First-principles data

formula, case, theory, remark, log10 of the uptake rate ratio of Ru(0001) to Si3N4 at 150 °C, log10 of the uptake rate ratio of Ru(0001) to Si3N4 at 250 °C, log10 of the uptake rate ratio of Ru(0001) to Si3N4 at 350 °C
bare Ru(0001) versus amorphous Si3N4 with 4.3 NH2 and 4.3 NH per nm², "initial uptake of tricarbonyl(2,3-dimethylbutadiene)ruthenium with no inhibitor, precursor at 10 Pa", transition-state theory on r2SCAN+rVV10 (no better than guessing on published processes), "this method missed its lab check on sticking probabilities; first steps on ideal surfaces, not a film's selectivity; one patch of a glass that a learned potential made; the slab has a lower form; this approach missed its lab check on selectivity; uptake on Ru(0001) may be too high", 17.0, 14.6, 12.9